First-principles data

Formula, Symmetry, System, Method, Remark, Result
ordered Mg0.5Zn0.5O, "Cm, #8", +4.5% axial strain in the [010] direction, rigid-ion Morse (force field), -, "E_strain 5.221 meV per atom; uniaxial stress (+ tensile, − compressive) 2.792 GPa"
α-cesium tin iodide, -, "+2.4% [111] uniaxial strain, lateral dimensions fixed", DFT (PBEsol), doubtful, E_strain 1.864 meV per atom
AlIn5N6, "Cm, #8", "+2.25% [100] uniaxial strain, lateral dimensions fixed", PET-OMAD-S (machine-learned potential), -, "E_strain 5.051 meV per atom; uniaxial stress (+ tensile, − compressive) 4.857 GPa"
yttrium orthoaluminate, "R-3c, #167", biaxially strained by +1.5% in the (0001) plane, DFT (r2SCAN), -, E_strain 6.891 meV per atom; mean in-plane normal stress in the tension-positive convention 7.475 GPa
indium monosulfide, -, "two-dimensional (2D) nanosheet, uniaxial ΔL/L0 = +1.6% along the in-plane direction orthogonal to a shortest lattice vector", DFT (LDA), -, E_strain 1.458 meV per atom; uniaxial stress (tension positive) 0.934 N/m
TlSe-type thallium indium disulfide, -, "+1.5% shear, axes [001] and [100]", DFT (r2SCAN), -, E_strain 0.178 meV per atom; shearing stress 0.152 GPa
GaCuSSe, "Cc, #9", biaxially strained by -1.2% in the (100) plane, PET-MAD-S 1.6 (machine-learned potential), -, E_strain 2.614 meV per atom; mean in-plane normal stress in the tension-positive convention -1.726 GPa
AlBaGeH, "P3m1, #156", -1.5% axial strain in the [0001] direction, DFT (r2SCAN), -, "E_strain 1.163 meV per atom; uniaxial stress (+ tensile, − compressive) -0.979 GPa"
Cd2BaP2, "P-3m1, #164", biaxially strained by -0.8% in the (0001) plane, DFT (PBE), -, E_strain 1.191 meV per atom; mean in-plane normal stress in the tension-positive convention -0.908 GPa
ε-Sn2Au, -, biaxially strained by -0.75% in the (001) plane, PET-MAD-S 1.6 (machine-learned potential), -, E_strain 0.370 meV per atom; mean in-plane normal stress in the tension-positive convention -0.305 GPa
rhombohedral BiFeO3, R3c, -2% uniaxial strain along [1-100], CHGNet 0.3.0 (machine-learned potential), -, "E_strain 1.781 meV per atom; uniaxial stress (+ tensile, − compressive) -2.211 GPa"
monoclinic barium bismuthate, "C2/m, #12", "+1.12% shear, axes [100] and [010]", DFT (r2SCAN), -, E_strain 0.236 meV per atom; shearing stress 0.345 GPa
ordered Si0.5Ge0.5, "Cm, #8", -1.5% axial strain in the [100] direction, PET-OMat-S (machine-learned potential), -, "E_strain 2.388 meV per atom; uniaxial stress (+ tensile, − compressive) -2.166 GPa"
AlCu2Ag2, "R3m, #160", "(0001)-plane biaxial strain: +1.6%, cell clamped out of plane", PET-OMAD-S (machine-learned potential), -, E_strain 6.105 meV per atom; mean in-plane normal stress in the tension-positive convention 4.069 GPa
GeCSi6, "R3, #146", "(0001)-plane biaxial strain: -3%, cell clamped out of plane", DFT (r2SCAN), doubtful, E_strain 23.66 meV per atom
ordered GaAs0.2Sb0.8, "Imm2, #44", +1.5% axial strain in the [100] direction, DFT (PBE), -, "E_strain 1.328 meV per atom; uniaxial stress (+ tensile, − compressive) 1.067 GPa"
ordered Hf0.5Ti0.5O2, "Pmn21, #31", "+1.12% shear, axes [001] and [010]", DFT (PBE), -, E_strain 0.136 meV per atom; shearing stress 0.193 GPa
ordered Sn0.5Ge0.5, "I212121, #24", biaxially strained by -0.8% in the (001) plane, GFN1-xTB (tight binding), -, E_strain 0.805 meV per atom; mean in-plane normal stress in the tension-positive convention -0.630 GPa
Cu3Zn2Ca, "Cmmm, #65", +1.5% axial strain in the [100] direction, PW91, -, "E_strain 1.124 meV per atom; uniaxial stress (+ tensile, − compressive) 1.302 GPa"
InAlSb2, P-4m2, -1.5% biaxial strain in the (001) plane, DFT (PBE), -, E_strain 3.110 meV per atom; mean in-plane normal stress in the tension-positive convention -1.025 GPa
TiSi2O6, C222, +1% biaxial strain in the (001) plane, DFT (PBEsol), -, E_strain 1.008 meV per atom; mean in-plane normal stress in the tension-positive convention 1.020 GPa
ordered PbHf0.5Ti0.5O3, "R3m, #160", biaxially strained by +0.5% in the (11-20) plane, DFT (PBEsol), -, E_strain 0.378 meV per atom; mean in-plane normal stress in the tension-positive convention 1.177 GPa
W6Ta, "I4/mmm, #139", biaxially strained by -1.5% in the (001) plane, DFT (PBE), -, E_strain 12.80 meV per atom; mean in-plane normal stress in the tension-positive convention -8.363 GPa
AlGa2BP4, "Pm, #6", "(001)-plane biaxial strain: -4.5%, cell clamped out of plane", RPBE+D3, -, E_strain 60.14 meV per atom; mean in-plane normal stress in the tension-positive convention -12.76 GPa
TaScCl8, "P2, #3", "+2.25% shear, axes [010] and [100]", DFT (LDA), -, E_strain 0.484 meV per atom; shearing stress 0.296 GPa
silicon carbide, "Amm2, #38", biaxially strained by +2% in the (001) plane, DFT (PBE), -, E_strain 10.03 meV per atom; mean in-plane normal stress in the tension-positive convention 6.979 GPa
HfTi2Sr3O9, "P4/mmm, #123", biaxially strained by +2.25% in the (001) plane, PET-OMat-S (machine-learned potential), -, E_strain 13.66 meV per atom; mean in-plane normal stress in the tension-positive convention 7.140 GPa
GeSi2O6, "C222, #21", biaxially strained by +1.5% in the (001) plane, rigid-ion Morse (force field), -, E_strain 2.698 meV per atom; mean in-plane normal stress in the tension-positive convention 1.924 GPa
ordered Cd0.5Zn0.5O, "P3m1, #156", "+2% [0001] uniaxial strain, lateral dimensions fixed", PET-OMat-S+D3(BJ) (machine-learned potential), -, "E_strain 3.425 meV per atom; uniaxial stress (+ tensile, − compressive) 3.797 GPa"
pyrochlore Nb2Hg2O7, -, biaxially strained by +0.5% in the (001) plane, MACE-MPA-0 (machine-learned potential), -, E_strain 0.429 meV per atom; mean in-plane normal stress in the tension-positive convention 0.991 GPa
ordered Zr0.5Ti0.5S2, "P-3m1, #164", biaxially strained by +2% in the (0001) plane, PBE+D3(BJ), -, E_strain 7.039 meV per atom; mean in-plane normal stress in the tension-positive convention 3.095 GPa
Ga3Se2S, -, "two-dimensional (2D) nanosheet, biaxial in-plane strain ε = +3%", DFT (PBE), doubtful, E_strain 13.51 meV per atom